YS in Fm-3m, no. 225 (with the lattice vectors of ScS) was studied in LDA, where its DOS within ~0.2 eV of E_F equals 0.356 states/eV per atom and its mean Fermi speed equals 10.70 10⁵ m/s. Within SCAN, MgSnAs2 in R3m, no. 160 (uniaxial strain ε = +1.5% along [0001]) (remark: doubtful) is found to have a DOS within ~0.2 eV of E_F of 0.051 states/eV per atom. Within PBE, YO in F-43m, no. 216 is found to have a DOS within ~0.2 eV of E_F of 0.760 states/eV per atom and a mean Fermi speed of 3.926 10⁵ m/s. Within PBEsol, AgHgIn6 in P-6m2, no. 187 (-0.5% equibiaxial strain in (0001)) is found to have a DOS within ~0.2 eV of E_F of 0.400 states/eV per atom, an energy relative to the unstrained structure of 0.329 meV/atom and a ⟨σ_∥⟩ (tension positive) of -0.355 GPa. Within PBE, Hf2TiSe6 in P-3m1 (remark: doubtful) is found to have a DOS within ~0.2 eV of E_F of 0.146 states/eV per atom. Ni was studied in PW91, where its DOS within ~0.2 eV of E_F equals 1.726 states/eV per atom, its mean Fermi speed equals 2.740 10⁵ m/s, its spin polarization P close to the Fermi level equals -80.27 %, its modulus of rigidity (Hill average) equals 90.79 GPa, its Young's modulus E in the Hill approximation equals 235.9 GPa and its elastic constant C11 equals 271.7 GPa. Experimentally, it has a shear modulus of 76 GPa (typical value), a Young's modulus of 200 GPa (fcc, 298 K) and a C11 of 250 GPa (298 K). Li2PbPSb in P4mm, no. 99 (with the lattice vectors of Li2PbPAs) was studied in LDA (remark: doubtful), where its DOS within ~0.2 eV of E_F equals 0.383 states/eV per atom. Na3Bi2 in C2/c, no. 15 (uniaxial strain ∥ [100]: +2.4%, transverse dimensions constant) was studied in r2SCAN (remark: doubtful), where its DOS within ~0.2 eV of E_F equals 0.295 states/eV per atom. Within PBE+D3(BJ), MoVSTe3 in P3m1, no. 156 is found to have a DOS within ~0.2 eV of E_F of 0.447 states/eV per atom, a spin polarization P close to the Fermi level of -46.12 % and a largest local magnetic moment (spin contribution) of 0.685 μ_B. Within PBE, CSi9 in I-4m2, no. 119 (remark: doubtful) is found to have a DOS within ~0.2 eV of E_F of 0.037 states/eV per atom. Within LDA, Fe2Co3Cu3 in P4mm, no. 99 (+1.2% equibiaxial strain in (001)) is found to have a DOS within ~0.2 eV of E_F of 0.825 states/eV per atom, a spin polarization P close to the Fermi level of -56.10 % and a largest local magnetic moment (spin contribution) of 2.735 μ_B. Within PBE, rock-salt NbC (+2.4% equibiaxial strain in (001)) is found to have a DOS within ~0.2 eV of E_F of 0.391 states/eV per atom, a mean Fermi speed of 7.713 10⁵ m/s, an energy relative to the unstrained structure of 26.76 meV/atom and a ⟨σ_∥⟩ (tension positive) of 15.55 GPa. Within LDA+SOC, TaWSe4 in P-6m2 (+1.5% biaxial strain in the (0001) plane) is found to have a DOS within ~0.2 eV of E_F of 0.416 states/eV per atom. Within vdW-DF-C09, RhNi2Cu2 in I4/mmm, no. 139 is found to have a DOS within ~0.2 eV of E_F of 1.440 states/eV per atom, a spin polarization P close to the Fermi level of -51.13 % and a largest local magnetic moment (spin contribution) of 0.517 μ_B. Within PBEsol, Pb3Si5 in Pmm2, no. 25 (uniaxial strain ε = -1% along [100]) is found to have a DOS within ~0.2 eV of E_F of 0.308 states/eV per atom, an energy relative to the unstrained structure of 0.431 meV/atom and a longitudinal stress in uniaxial tension (+) or compression (−) of -0.515 GPa. La3InC in Pm-3m, no. 221 was studied in PBE, where its DOS within ~0.2 eV of E_F equals 0.730 states/eV per atom, its modulus of rigidity (Hill average) equals 37.43 GPa, its Young's modulus E in the Hill approximation equals 91.86 GPa, its elastic constant C11 equals 107.6 GPa, its elastic constant C12 equals 30.32 GPa and its elastic constant C44 equals 36.63 GPa. Zr2Ti3N5 in C2/m, no. 12 (+1.5% biaxial (001) strain at constant perpendicular cell length) was studied in LDA, where its DOS within ~0.2 eV of E_F equals 0.401 states/eV per atom, its energy relative to the unstrained structure equals 9.855 meV/atom and its ⟨σ_∥⟩ (tension positive) equals 9.908 GPa. AgTlZn2H6 in P4/mmm (at 5 GPa) was studied in LDA, where its DOS within ~0.2 eV of E_F equals 0.098 states/eV per atom. Ge2Ga2Se5 in P-3m1 (at 6 GPa) was studied in LDA, where its DOS within ~0.2 eV of E_F equals 0.205 states/eV per atom. Nb (-0.75% equibiaxial strain in (001)) was studied in PBE, where its DOS within ~0.2 eV of E_F equals 1.524 states/eV per atom, its mean Fermi speed equals 5.564 10⁵ m/s, its energy relative to the unstrained structure equals 1.630 meV/atom and its ⟨σ_∥⟩ (tension positive) equals -1.818 GPa. Within PBE+D3(BJ), PdTa2S2Se4 in C2/m, no. 12 (+2% biaxial (010) strain at constant perpendicular cell length) is found to have a DOS within ~0.2 eV of E_F of 0.187 states/eV per atom, an energy relative to the unstrained structure of 5.500 meV/atom and a ⟨σ_∥⟩ (tension positive) of 2.207 GPa. simple cubic Bi in Pm-3m was studied in rSCAN, where its DOS within ~0.2 eV of E_F equals 0.554 states/eV per atom and its mean Fermi speed equals 17.05 10⁵ m/s. Within revPBE, Al5N3As2 in I-4m2, no. 119 (remark: doubtful) is found to have a DOS within ~0.2 eV of E_F of 0.046 states/eV per atom. Zr2SiN3 in P-3m1, no. 164 was studied in revPBE (remark: doubtful: the average over energy may be far from the value at the Fermi level itself, and can even change the other way), where its DOS within ~0.2 eV of E_F equals 0.344 states/eV per atom.